Computed values

InGaZnO4 (amorphous, low density, 5.53 g/cm³), interstitial H (charge -1) | r²SCAN (remark: not checked against measurements; a learned potential made the glass; with the core hole its sign may differ; some sites include a lasting rearrangement of the glass; most sites probably have a lower form) | 1σ scatter of initial-state O 1s core-level binding-energy shifts over 32 sites, each averaged over the O within 4 Å of the defect, with respect to the same atoms in the defect-free structure: 0.08 eV